{"formula": "NaMg4LaP4", "sg": "P2/m", "xc": "DFT (PBEsol)", "conduction-band effective mass [m_e]": 0.42}
{"formula": "Al1 Ga1 In2 Sb4", "sg": "P-4m2, tetragonal", "xc": "HSE06 hybrid DFT", "calculated bandgap [eV]": 0.38}
{"formula": "BaGdAuAl3", "sg": "Fddd", "xc": "PBE+U", "V/N [Å3/atom]": 25.4}
{"formula": "Cd1 Mg2 O4 Zn1", "sg": "P4/mmm, tetragonal", "case": "3 GPa", "xc": "RPBE", "calculated bandgap [eV]": 0.34}